Computed values

Crystal & Space group & Case & Method & Result & experiment \\
\hline
Li3GdP2 & P-3m1 & - & DFT (r2SCAN) & mass density 4.05 g/cc; E_compound − E_competing phases -8 meV/atom; cohesive energy per atom 3.72 eV/atom & - \\
Ca2CuZn2P3 & P63/mmc & - & r2SCAN+rVV10 & mass density 4.12 g/cc; E_compound − E_competing phases -1 meV/atom; cohesive energy per atom 3.73 eV/atom & - \\
Ge2V2O7 & C2/c & - & r2SCAN+U & mass density 4.26 g/cc; E_compound − E_competing phases 58 meV/atom & - \\
LiLa2FeO6 & R-3 & - & r2SCAN+U & mass density 6.43 g/cc; E_compound − E_competing phases -28 meV/atom & - \\
LiScS2 & R-3m & - & r2SCAN+rVV10 & mass density 2.72 g/cc; E_compound − E_competing phases -92 meV/atom; cohesive energy per atom 5.03 eV/atom & - \\
InSb2Se3 & P-3m1 & - & r2SCAN+rVV10 & mass density 5.99 g/cc; E_compound − E_competing phases 26 meV/atom; cohesive energy per atom 3.11 eV/atom; total density of states (TDOS) at EF 0.01 per eV per atom & - \\
C54 titanium digermanide & - & - & DFT (r2SCAN) & mass density 6.76 g/cc; cohesive energy per atom 4.54 eV/atom; total density of states (TDOS) at EF 0.33 per eV per atom & density = 6.69 g/cm³ (TiSi2 type, X-ray) \\
CuPt-ordered GaAs0.5P0.5 & - & - & DFT (r2SCAN) & mass density 4.74 g/cc; E_compound − E_competing phases 10 meV/atom; cohesive energy per atom 3.46 eV/atom & - \\
Bi4O4Te3 & Amm2 & - & DFT (r2SCAN) & mass density 8.72 g/cc; E_compound − E_competing phases 128 meV/atom; cohesive energy per atom 3.23 eV/atom; total density of states (TDOS) at EF 0.08 per eV per atom & - \\
MnSnI4 & P2/c & - & r2SCAN+rVV10 & mass density 5.05 g/cc; E_compound − E_competing phases 10 meV/atom; cohesive energy per atom 2.78 eV/atom & - \\
indium(II) sulfide (InS) & I4/mcm & - & r2SCAN+rVV10 & mass density 4.91 g/cc; E_compound − E_competing phases 132 meV/atom; cohesive energy per atom 3.44 eV/atom & InS (orthorhombic, Pnnm): density = 5.2 g/cm³ (298 K) \\
B2 zirconium cobalt & Pm-3m & - & DFT (r2SCAN) & mass density 7.54 g/cc; cohesive energy per atom 5.53 eV/atom; total density of states (TDOS) at EF 0.52 per eV per atom & density = 7.7 g/cm³ \\
Rb2Te5 & C2/m & - & r2SCAN+rVV10 & mass density 4.91 g/cc; E_compound − E_competing phases -21 meV/atom; cohesive energy per atom 2.65 eV/atom & - \\
Hf8Nb24BC32 & R3m & no spin & DFT (r2SCAN) & mass density 9.04 g/cc; cohesive energy per atom 7.69 eV/atom; total density of states (TDOS) at EF 0.377 per eV per atom & - \\
Gd2MoO6 & I41/acd & - & r2SCAN+U & mass density 7.00 g/cc; E_compound − E_competing phases 11 meV/atom & - \\
LiZnInF6 & P321 & - & r2SCAN+rVV10 & mass density 4.82 g/cc; E_compound − E_competing phases 33 meV/atom; cohesive energy per atom 4.09 eV/atom & - \\
Pb3O5 & Cmce & - & DFT (r2SCAN) & mass density 9.55 g/cc; E_compound − E_competing phases 53 meV/atom; cohesive energy per atom 3.83 eV/atom & - \\
CaPdBi & Pnma & - & DFT (r2SCAN) & mass density 8.14 g/cc; E_compound − E_competing phases -55 meV/atom; cohesive energy per atom 3.64 eV/atom; total density of states (TDOS) at EF 0.49 per eV per atom & - \\
Ca9Si5 & P63/m & - & DFT (r2SCAN) & mass density 2.19 g/cc; E_compound − E_competing phases 51 meV/atom; cohesive energy per atom 3.51 eV/atom & - \\
Sc2BC2 & I4/mmm & - & DFT (r2SCAN) & mass density 3.50 g/cc; E_compound − E_competing phases -21 meV/atom; cohesive energy per atom 6.60 eV/atom; total density of states (TDOS) at EF 0.35 per eV per atom & - \\
Bi2AsSe & R-3m & - & r2SCAN+rVV10 & mass density 8.75 g/cc; E_compound − E_competing phases 97 meV/atom; cohesive energy per atom 2.82 eV/atom; total density of states (TDOS) at EF 0.48 per eV per atom & - \\
silver antimony ditelluride (AgSbTe2) & R-3m & - & r2SCAN+rVV10 & mass density 7.24 g/cc; E_compound − E_competing phases 11 meV/atom; cohesive energy per atom 2.84 eV/atom; total density of states (TDOS) at EF 0.25 per eV per atom & AgSbTe2 (Fm-3m): density = 7.12 g/cm³ (X-ray density) \\
half-Heusler HfCoSb & F-43m & no spin & DFT (r2SCAN) & mass density 10.89 g/cc; cohesive energy per atom 5.24 eV/atom & - \\
Ni6GaTe2 & I4mm & - & DFT (r2SCAN) & mass density 8.68 g/cc; E_compound − E_competing phases 52 meV/atom; cohesive energy per atom 4.12 eV/atom; total density of states (TDOS) at EF 0.52 per eV per atom & - \\
double perovskite La2ZnIrO6 & - & - & DFT (r2SCAN) & mass density 8.32 g/cc; E_compound − E_competing phases 12 meV/atom; cohesive energy per atom 5.81 eV/atom & - \\
DyCoCd & Cmcm & - & DFT (r2SCAN) & mass density 8.98 g/cc; E_compound − E_competing phases 19 meV/atom; total density of states (TDOS) at EF 0.37 per eV per atom & - \\
Nb3Cr3N & Fd-3m & - & DFT (PBEsol) & mass density 8.14 g/cc; E_compound − E_competing phases 15 meV/atom; total density of states (TDOS) at EF 1.11 per eV per atom & - \\
KCr3S5 & C2/m & - & r2SCAN+rVV10 & mass density 3.49 g/cc; E_compound − E_competing phases -9 meV/atom; cohesive energy per atom 4.26 eV/atom & - \\
Mn3Co2RhAs3 & Amm2 & - & DFT (r2SCAN) & mass density 8.14 g/cc; E_compound − E_competing phases 32 meV/atom; cohesive energy per atom 4.05 eV/atom; total density of states (TDOS) at EF 0.36 per eV per atom & - \\
Ruddlesden-Popper SrLa2Al2O7 & - & - & DFT (r2SCAN) & mass density 6.10 g/cc; E_compound − E_competing phases 8 meV/atom; cohesive energy per atom 6.57 eV/atom & - \\
tetragonal MnV2O4 & I41/amd & - & DFT (r2SCAN) & mass density 4.82 g/cc; E_compound − E_competing phases -44 meV/atom; cohesive energy per atom 5.90 eV/atom & MnV2O4 (cubic spinel, Fd-3m): density = 4.74 g/cm³ (X-ray density) \\
Eu2InGe & Pbcm & - & r2SCAN+rVV10 & mass density 7.67 g/cc; E_compound − E_competing phases 30 meV/atom; cohesive energy per atom 3.58 eV/atom; total density of states (TDOS) at EF 0.61 per eV per atom & - \\